formula  symmetry  system  functional  result
rhombohedral Al<sub>7</sub>PAs<sub>6</sub>  R3m  -  GGA-PBE  volume 23 Å3/atom
Bi2NiAlO6  P4/mmm  -  GGA-PBE  density ρ 9.014 g/cm³; nearest-neighbor distance averaged over all atoms 2.052 angstrom; lattice parameter along the a axis 3.823 angstrom; cell parameter along the c axis 7.559 angstrom; mean bond length between the Ni site and its 6 nearest neighbours 1.901 angstrom
trigonal CdZn<sub>5</sub>S<sub>6</sub> (cadmium zinc sulfide)  P3m1  -  GGA-PBEsol  hole effective mass (harmonic mean over directions) 0.539 m_0
orthorhombic NaCaI<sub>3</sub> (sodium calcium iodide)  Pnma  -  GGA-PBEsol  ΔE<sub>f</sub> -1.6 eV/atom
TaSiC2  P3m1  -  r²SCAN  density ρ 8.092 g/cm³; nearest-neighbor distance averaged over all atoms 1.887 angstrom; lattice parameter along the a axis 3.122 angstrom; cell parameter along the c axis 17.00 angstrom; first-shell ⟨d⟩ at the Ta site 2.145 angstrom
tetragonal HfZrO<sub>4</sub> (hafnium zirconium oxide)  P-4m2  ε<sub>biax</sub> = +3% in the (001) plane  PET-OMat-S (machine-learned potential)  strain energy per atom 33.26 meV per atom; average in-plane normal stress (+ tensile, − compressive) 14.76 GPa
orthorhombic MgBi<sub>2</sub>O<sub>5</sub> (magnesium bismuth oxide)  Cmcm  at 9 GPa  rSCAN  N(E) within ~0.4 eV of E<sub>F</sub> 0.255 states/eV per atom
C  -  two-dimensional structure, biaxial strain ε<sub>∥</sub> = -1.5%  PET-OMat-S (machine-learned potential)  strain energy per atom 15.50 meV per atom; mean in-plane stress (σ<sub>xx</sub> + σ<sub>yy</sub>)/2 (negative in compression) -6.492 N/m
monoclinic FeOCl  P2/c  uniaxially strained by -0.5% along [100]  LDA  largest single-site spin moment (m<sub>max</sub>) 3.779 Bohr magnetons
monoclinic ZrGe<sub>3</sub>Si<sub>2</sub>N<sub>8</sub>  Pm  -  GGA-PBEsol  density ρ 4.554 g/cm³; nearest-neighbor distance averaged over all atoms 1.794 angstrom; lattice parameter along the a axis 7.968 angstrom; b 3.075 angstrom; cell parameter along the c axis 7.994 angstrom; angle between the a and c axes of the conventional cell 117.3 degrees
monoclinic ScAlN<sub>2</sub> (scandium aluminum nitride)  Cm  ε<sub>biax</sub> = -1.5% in the (010) plane  SCAN  computed band gap E<sub>g</sub> 3.7 eV
MnGeO<sub>3</sub> ilmenite  -  at 5 GPa  HSE06  net spin moment 0.0 Bohr magnetons per atom